Simulation summary

At the r2SCAN level, an O atom (bonded to 2 In and 1 Ga; 3.22 Å from the defect) at an O vacancy (charge 0; the missing O was bonded to 2 In and 1 Zn; nearest metals Zn at 1.6 Å, In at 1.9 Å, In at 1.9 Å, Ga at 3.3 Å and Zn at 3.6 Å) in amorphous phase of InGaZnO4 (3 K/ps quench) (remark: not checked against measurements; a learned potential made the glass; with the core hole its sign may differ) shows an O 1s binding energy shift in the initial-state approximation, relative to the O mean in the pristine film of 0.05 eV and a ΔEB(O 1s, initial state) with respect to the same site in the defect-free cell of 0.02 eV.